DFT results

Within WC, VCo<sub>2</sub>Zn intermetallic (P4/mmm, no. 123) is found to have an atomic volume of 11.3 Å3/atom.
Within HSE12s, Ti<sub>2</sub>Ta<sub>2</sub>Mn intermetallic (Fmmm, no. 69) is found to have an atomic volume of 16.0 Å3/atom.
W<sub>2</sub>O<sub>2</sub>I<sub>7</sub>Br (P1, no. 1) was studied in rVV10, where its atomic volume equals 30.9 Å3/atom.
AgCd2GaSe4 (I-42m) was studied in PET-OMAD-S (machine-learned potential), where its atomic volume equals 26.2 Å3/atom.
Mg<sub>5</sub>Pd intermetallic (P4/mmm, no. 123) was studied in r²SCAN, where its atomic volume equals 20.1 Å3/atom.
Within GGA-PBEsol, TiAuAg2 (I4/mmm) is found to have an atomic volume of 16.4 Å3/atom.
Within BLYP, Mo2CrMn3 (R-3m) is found to have an atomic volume of 13.0 Å3/atom.
Within PET-OMAD-S (machine-learned potential), Sc<sub>2</sub>S<sub>3</sub> (scandium(III) sulfide) (C2/c, no. 15) is found to have an atomic volume of 20.4 Å3/atom.